Task: estimate the DFT (r2SCAN) result for Ta2Al4C5 [R-3m].
Answer: shear modulus G 153 GPa and elastic modulus 374 GPa

Experiment gives SnO2 (P42/mnm) a shear modulus of 101.7 GPa and a Young's modulus of 233 GPa.
Task: estimate the DFT (r2SCAN) result for SnO2 [P321].
Answer: shear modulus G 93 GPa and elastic modulus 242 GPa

Task: estimate the DFT (r2SCAN) result for Gd3Si2O6Cl5 [C2/m].
Answer: shear modulus G 29 GPa and elastic modulus 73 GPa

Q: What does DFT (r2SCAN) give for Ir8B8I [C2/m]?
A: The shear modulus G is 32 GPa and the elastic modulus is 81 GPa.

Task: estimate the DFT (r2SCAN) result for Ru4Ta3O14 [P4_2/mnm].
Answer: shear modulus G 96 GPa and elastic modulus 255 GPa

Task: estimate the DFT (r2SCAN) result for HoPdSb [P6_3mc].
Answer: shear modulus G 45 GPa and elastic modulus 117 GPa

Q: What does DFT (r2SCAN) give for RuPt8 [P-31m]?
A: The shear modulus G is 81 GPa and the elastic modulus is 221 GPa.

Task: estimate the DFT (LDA) result for ScMnCu4 [F-43m].
Answer: shear modulus G 57 GPa and elastic modulus 151 GPa

Q: What does DFT (r2SCAN) give for ThRu2P2 [Pnma]?
A: The shear modulus G is 47 GPa and the elastic modulus is 130 GPa.

Task: estimate the r2SCAN+U+rVV10 result for Ba4Fe6O12Te [I-43m].
Answer: shear modulus G 22 GPa and elastic modulus 60 GPa

Q: What does DFT (r2SCAN) give for BaNb2O4 [Cmm2]?
A: The shear modulus G is 66 GPa and the elastic modulus is 173 GPa.

Task: estimate the DFT (r2SCAN) result for Pr10Ge6O27 [P1].
Answer: shear modulus G 56 GPa and elastic modulus 147 GPa